First-principles data

Formula & Symmetry & Theory & Remark & Result \\
\hline
Ba2Cu2Cd2S5(001) & C2/m, No. 12 & r²SCAN & - & ionization potential (IP) 4.95 eV \\
Cu8Cd3Sn4MoTe8Se8 & Cm & r2SCAN+rVV10 & the magnetic order is undecided & magnetic moment 0.04 Bohr magnetons per atom \\